According to revPBE, Ta-site Nb in a sheet of TaMoSe4 (25% Nb-doped) has a work function of 5.33 eV. At the r²SCAN+rVV10 level, O-site Cl (site 2 of 5) in ordered Ge0.5Si0.5O2 (No. 5) (substituted fraction x = 1/24) shows a calculated widest gap near the Fermi level of 4.520 eV and a calculated gap between filled and empty levels of 0.000 eV. According to PBE+D3(BJ), Bi substituting for Se (site 3 of 4) in TaNbW2Se8 (Pmm2) (1 in 16) has a density of states within about 0.4 eV of the Fermi level of 0.317 states/eV per atom. According to PBE, CaAg (No. 123) has a resistivity times mean free path, ρλ (along c) of 9.416 10⁻¹⁶ Ω m². According to PBEsol, chalcopyrite copper indium diselenide(110) surface (No. 122) (8.2-Å-thick slab) has a mean distance to the nearest neighbour of 2.401 Å, a distance between the film's outermost nuclei of 6.647 Å and a shortest distance between two atoms of 2.305 Å. According to PBEsol, ZnNi2O4 spinel has a volume of 9.7 Å³ per atom. At the SevenNet-l3i5 (machine-learned potential) level, Ti substituting for Nb in NbC (I4/mmm) (under -0.8% of biaxial strain in the (001) plane, 1 in 16) shows a substitution energy of -1.12 eV. According to PBE, the (110) surface of MoSi2-type Au2Al (I4/mmm) (9.4 Å film) (remark: doubtful: it includes the strain energy of another functional's geometry) has a surface energy of 0.71 J/m². At the PBEsol level, MgPbSSe(11-20) surface (No. 160) (6.1-Å-thick slab) shows an electron affinity of 3.83 eV. At the PBEsol level, PtPdSi(100) surface (No. 119) (10.1-Å-thick slab) shows a density of states within about 0.2 eV of the Fermi level of 0.341 states/eV per atom. According to LDA, monoclinic zirconia(010) surface (No. 14) (7.8-Å-thick slab) (remark: doubtful: the cell's symmetry or starting geometry may have kept it from a lower structure) has a surface energy of 2.80 J/m². Experimentally, ZrO2 (monoclinic, P21/c) has a mean surface energy of 3.4 J/m² (surface enthalpy, anhydrous surface, averaged over facets, calorimetry on nanoparticles). At the PBE+D3(BJ) level, WHfMo2Se8 (No. 25) shows a mean distance from Hf to its 6 nearest neighbours of 2.629 Å. According to r2SCAN, a neutral Al vacancy (site 1 of 3) in Ga3Al3PSb5 (P3m1) (36-atom cell) (remark: doubtful: the moment doesn't fit the electron count, so bands are partly filled on this k-mesh) has a net spin moment of the cell of 0.706 μB and a largest spin moment on one atom of 0.086 μB. At the PBE+D3(BJ) level, a sheet of InOCl (Pmmn) (1 layer) shows an electron affinity of 4.99 eV. At the PBE level, rhombohedral bismuth(11-20) surface (9.2-Å-thick slab) shows a surface energy of 0.30 J/m². As measured, Bi (phase not stated) has a mean surface energy of 0.55 J/m² (523 K). At the LDA level, a neutral Ni-on-Mn antisite in MnNiTi2O6 (R3) (40-atom cell, from the pure elements) (remark: doubtful: it includes the strain energy of another functional's geometry) shows a formation energy of 1.84 eV. According to r2SCAN, Ca substituting for K in KMgP (Cmme) (under -4.5% of biaxial strain in the (110) plane (on the ordered crystal's own axes), 1 in 8) (remark: doubtful) has a net spin moment of the cell of 0.185 μB and a largest spin moment on one atom of 0.026 μB. According to PET-OMat-S (machine-learned potential), C11b Cr2Al has a formation energy of -0.13 eV per atom. In the lab, it shows a formation enthalpy of -32.7 kJ/mol (C11). According to PET-OMAD-S+D3(BJ) (machine-learned potential), In2SSe2 (No. 8) (remark: without LO-TO splitting) has a highest zone-center phonon frequency of 297 cm⁻¹. According to PBE, WZrMo2Se8 (No. 25) (remark: doubtful: it includes the strain energy of another functional's geometry) has a formation energy of -0.70 eV per atom. According to PET-OMat-S (machine-learned potential), a sheet of GeSb2SeTe3 (No. 160) (1 monolayer) (remark: doubtful: it includes the strain energy of another functional's geometry) has a cleavage energy of 0.09 J/m². At the PBE level, the (100) surface of PdNiGe2 (Pmn21) (3.5 Å film) (remark: doubtful: it includes the strain energy of another functional's geometry) shows a surface energy of 0.95 J/m². At the PBEsol level, Hf2PtNiSn2 (No. 160) shows a mean electron effective mass of 0.78 electron masses. According to PBE, Ga-site Ti (site 2 of 2) in GaAl2N3 (No. 8) (substituted fraction x = 1/6) has a net spin moment of the cell of 0.925 μB and a largest spin moment on one atom of 0.719 μB. According to EAM (force field), Fe4Cu2PtNi (Amm2) has a bulk modulus of 139 GPa. According to MACE-MPA-0 (machine-learned potential), HfZr2N3 (No. 11) has a bulk modulus of 257 GPa. According to PBE, 3R-CuYO2(11-20) surface (7.0-Å-thick slab) has an electron affinity of 1.96 eV. At the PBEsol level, HfSiC2(11-20) surface (No. 156) (6.7-Å-thick slab) shows an electron affinity of 2.67 eV. According to PBEsol, In-site Ti (site 1 of 4) in In6N5As (No. 146) (8.33% Ti-doped) has a calculated gap between filled and empty levels of 0.000 eV. At the LDA level, a neutral Al monovacancy (next to 3 As and 1 P) in Al3AsP2 (No. 156) (24-atom supercell, referenced to the pure elements) (remark: doubtful: it includes the strain energy of another functional's geometry) shows a formation energy of 4.24 eV. At the PBEsol level, ordered TiSi0.5Ge0.5O4 (No. 71) shows a longitudinal speed of sound in a polycrystal of 9.396 km/s, a transverse speed of sound in a polycrystal of 5.302 km/s and an elastic Debye temperature of 829.0 K. At the LDA level, Si substituting for N (next to 4 In, 1 Sc and 1 Y) in YScInN3 (I4mm) (1 in 15) shows a net spin moment of the cell of 0.990 μB and a largest spin moment on one atom of 0.524 μB.